Simulation summary

PBE0-D3(BJ)/SMD//B3LYP-D4 gives the aqueous cleavage of the Si-O bond of Si(OH)F2-OH by HF2⁻ with NH4⁺ (reactants plus 3 explicit H2O, preformed etchant complex conc. 1 M, associative mechanism) (remark: this method missed its lab check; in ωB97M-V/SMD it lies below a neighboring minimum, so is no barrier from that side) a G(TS2) − G(separated reactants) for H transfer at 25 °C of 3.3 kJ/mol.
DD-PBE0 on HSE06 geometries predicts that the (Ti_Hf + Y_Zr) complex in ordered Hf0.5Zr0.5O2 (space group Pc, no. 7) (polar orthorhombic phase, Hf and Zr in alternate (001) planes, charge 0, spin 1/2, about C1 symmetry, nucleus: Zr with 7 O at 1.98 to 2.29 Å, 3.15 Å from the atom with the most spin) (remark: not checked against measurements; a lower, rearranged state exists) has a quadrupolar coupling constant of ⁹¹Zr of -39.0 MHz.
r²SCAN+rVV10//rev-vdW-DF2 gives IrCl(CO)3 adsorbed on Si-terminated IrSi(011) (axes b < a < c) precovered with 3.8 N(CH3)2 per nm² (simulation cell of 1.57 nm² in the surface plane) (remark: the same calculation in rev-vdW-DF2 missed its lab check on clean surfaces; it may split as it lands) an adsorption energy (negative values indicate binding) of -2.88 eV.
LAK on r²SCAN geometries predicts that a Zn atom (bonded to 4 O; 3.15 Å from the defect) at an O vacancy (charge +2; the missing O was bonded to 1 In and 2 Ga; nearest metals In at 2.2 Å, Ga at 2.4 Å, Ga at 2.8 Å, Ga at 2.9 Å and Zn at 3.0 Å) in amorphous In-Ga-Zn-O (In:Ga:Zn = 1:3:2) (remark: such values missed their lab check; a learned potential made the glass) has a ⁶⁷Zn quadrupolar coupling constant C_Q of 14.6 MHz.
PBEsol on HSE06 geometries gives the (As_N + Fe_Ga) complex in GaN (charge +2, spin 5/2, about Cs symmetry, nucleus: Ga with 4 N at 1.91 to 1.98 Å, 2.78 Å from the atom with the most spin) (remark: a state with opposed spins is lower; not HSE06's ground state; not a gapped ground state in this method) a Voronoi atomic spin population ρ of 0.007 electrons.
hybrid DFT (HSE06) predicts that a Ba_As center in monoclinic As2Se3 (4e site, 3-fold Se coordination, ⟨d⟩ = 2.42 Å) has a shortest Ba–Se bond length, q = +1 of 3.17 Å, a distance of the Ba atom from the lattice site, charge +1 of 1.05 Å, a shortest Ba–Se bond length, q = -1 of 3.10 Å and a distance of the Ba atom from the lattice site, charge -1 of 0.83 Å.
LAK with a full core hole on r²SCAN geometries predicts that an O atom (neighbours Zn at 1.92 Å (which has 4 O), Zn at 1.95 Å (4 O), In at 2.09 Å (6 O); 3.96 Å from the defect) at an O vacancy (charge 0; the missing O was bonded to 2 In and 2 Zn; nearest metals In at 1.5 Å, Zn at 1.9 Å, In at 2.6 Å, Zn at 3.0 Å and Zn at 3.0 Å) in amorphous indium-zinc oxide (1:2 In:Zn) (spectral broadening 1 eV, measured ZnO peak used as the energy calibration standard) (remark: not checked against measurements; a learned potential made the glass) has a cross section at the 1st of 3 maxima in the O K-edge NEXAFS spectrum of 0.91 Mb, an O K-edge absorption cross section at the 2nd of 3 peaks of 0.66 Mb and an O K-edge absorption cross section at the 3rd of 3 peaks of 0.46 Mb.
LC-ωPBE-D3(BJ)/SMD//B3LYP-D4 gives the aqueous cleavage of the Si-O bond of Si(NH2)3-OSiH3 (a cluster model of silicon oxynitride) by HO2⁻ (keeping its O-O bond) (3 additional explicit water molecules, 1 M etchant, associative mechanism) (remark: this method missed its lab check; probably overstates the barrier, as another protonated group would leave first) an effective activation Gibbs energy at 25 °C (maximum rise above the lowest preceding minimum, reactants included) of 69.2 kJ/mol and a log₁₀(k_TST/s⁻¹) per bond (25 °C, [etchant] = 1 M) of 0.7.
PBE0-D3(BJ)/SMD//B3LYP-D4 predicts that the scission by aqueous H2PO4⁻ of the Ti–N bond in a Ti(OH)3-NHTi(OH)3 cluster modeling the oxidized surface of titanium nitride (1 M etchant, 3 extra explicit solvent waters, competing path to the lowest found, bond from metal to incoming group forms first) (remark: this method missed its lab check; the metal has fewer neighbors than in many solids, so may react far more easily than its film; the metal may hold too few waters; ωB97M-V's barriers on metals are below measured ones; forms with a further bridge, which can be much lower, were left out) has an effective activation Gibbs energy at 25 °C (maximum rise above the lowest preceding minimum, reactants included) of 32.1 kJ/mol.
DD-RSH-CAM gives a Sr_Ga center in GaSb (remark: an unsure finite-size correction; not converged with the cell's size; spin-orbit coupling matters here, and is left out; a charge may not be stable; this method missed its lab check) a (0/1+) level relative to the valence band maximum of 0.14 eV and a (0/1+) level's depth below the conduction band minimum of 0.87 eV.
PBEsol on HSE06 geometries gives C on Si's site next to Zr on Si's site in α-quartz SiO2 (space group P3221) (charge +1, spin 1/2, about C1 symmetry) a N↑ − N↓ summed over all C atoms of 0.00 electrons, a N↑ − N↓ summed over all O atoms of 1.01 electrons, a N↑ − N↓ summed over all Si atoms of -0.01 electrons and a N↑ − N↓ summed over all Zr atoms of 0.00 electrons.
HSE06 ΔSCF predicts that a C atom (bonded to 1 C at 1.50 Å and 3 Si at 1.92 to 1.98 Å; bonded to the added C; 1.4 Å into the 4H-SiC from the interface) at C on Si's site (charge +1; spin moment 1 μB; 2.3 Å into the 4H-SiC from the interface) in a stack of SiO2 on a 4H-SiC(1-100) substrate (remark: atoms' shifts narrowly missed their lab check; one small model of the interface; the mean of any spin-split line) has a C 1s core-level shift (CLS) referenced to the same atom in the defect-free cell of 1.55 eV.